Simulation summary

compound	symmetry	case	functional	remark	energy relative to fcc [meV atom⁻¹]
hcp Al	-	-	HSE06 hybrid DFT	doubtful: it includes the strain energy of another functional's geometry	40.79
dhcp Pd	-	-	MS2	doubtful: it includes the strain energy of another functional's geometry	16.22
Cu	Im-3m	-	TM	doubtful	32.75
Pt	I4/mmm	-	DFT-LDA	doubtful: it includes the strain energy of another functional's geometry	12.35
Au	R-3m	-	r2SCAN+SOC	doubtful: it includes the strain energy of another functional's geometry	0.32
hcp Pb	P63/mmc	started as C2/m	MEAM (force field)	-	2.83
Rh	R-3m	-	HSE06 hybrid DFT	doubtful: it includes the strain energy of another functional's geometry	65.78
Sr	Im-3m	-	BLYP	doubtful: the pseudopotential, basis or grid may have caused an error	-49.58